Calculated properties

crystal & symmetry & case & theory & minimum C-Mo distance [angstrom] \\
\hline
molybdenum & #229 & interstitial C paired with Ti substituting for Mo, 108-site supercell, 1.93 Å apart, sharing 4 host neighbours, C beside 5 Mo & r2SCAN meta-GGA & 1.95 \\